DFT results

Q: What does PBEsol give for GaSiO3 (P-31m)?
A: The mh* (harmonic average over directions) is 0.575 m0, the Hill-averaged shear modulus GH is 74.48 GPa, the E_VRH is 191.6 GPa, the second-order elastic constant C11 is 350.9 GPa and the second-order elastic constant C12 is 102.0 GPa.

Task: estimate the PBEsol result for Cs4Rb4ZnHgBi4 (C2/m) (at 0.5 GPa).
Answer: average volume per atom 49.8 Å³ per atom

Q: What does HSE06+D3 give for beta-InSe (P6_3/mmc)?
A: The average volume per atom is 30.2 Å³ per atom.

Task: estimate the AM05 result for K2Tl3 (I4/mmm).
Answer: calculated band-gap energy 0.00 eV

Task: estimate the MACE-MPA-0 (machine-learned potential) result for CaInSn4 (Immm) (remark: doubtful: it relaxed to a cell whose proportions differ from the given one's by over 8%).
Answer: average volume per atom 28.3 Å³ per atom

Task: estimate the HSE06 result for Ba2AlAgO4 (P4/mmm).
Answer: second-order elastic constant C33 152.4 GPa, second-order elastic constant C44 27.61 GPa, ν (Hill average) 0.317, longitudinal wave velocity of the polycrystalline aggregate 5.018 km/s, isotropic aggregate VS 2.596 km/s and elastic-constant Debye temperature TD 345.7 K

Task: estimate the LDA result for NaCNS (Pbcm).
Answer: mh* (harmonic average over directions) 2.117 m0

Q: What does PBEsol+SOC give for Sr2CoZnO2S2 (P3m1)?
A: The largest on-site spin moment is 2.342 μB and the maximum magnitude of the site-projected orbital moment is 0.155 μB.

Task: estimate the PBEsol result for NbCrIr6 (P4/mmm).
Answer: density of states within about 0.2 eV of the Fermi energy 0.661 states/eV per atom, spin polarization near EF 37.16 % and largest on-site spin moment 1.615 μB

Task: estimate the HSE06+BSE result for Fr2NiH4 (I4/mmm) (external pressure of 1.5 GPa).
Answer: Eb (lowest direct exciton) 1.672 eV, optical gap (lowest bright exciton) 1.900 eV and strong-absorption onset (α = 10 μm⁻¹) 1.889 eV

Task: estimate the PBEsol result for Sr5Ag (P4/mmm) (+1% biaxial strain in the (100) plane).
Answer: density of states within about 0.2 eV of the Fermi energy 0.965 states/eV per atom, strain energy 1.205 meV atom⁻¹ and average in-plane stress (σxx + σyy)/2 (tensile > 0) 0.406 GPa

Task: estimate the PBEsol result for Hg5ZnSe5Te (Pmm2).
Answer: heat of formation -0.24 eV/atom